Simulation summary

C3 Cr1 I4 Sr1 (C2/m) by r²SCAN+rVV10 -> formation energy per atom -0.79 eV atom⁻¹
Al1 B1 Ca1 H8 (P4̄2m) by DFT-r2SCAN -> formation energy per atom -0.27 eV atom⁻¹
Co1 F6 Li1 Pd1 (P4₂nm) by DFT-r2SCAN -> formation energy per atom -2.15 eV atom⁻¹
Ba3 O9 Sr1 Ta2 (P3̄m1) by DFT-r2SCAN -> density ρ 7.16 g/cm^3, formation energy with respect to competing phases -29 meV per atom, E_coh per atom 6.57 eV atom⁻¹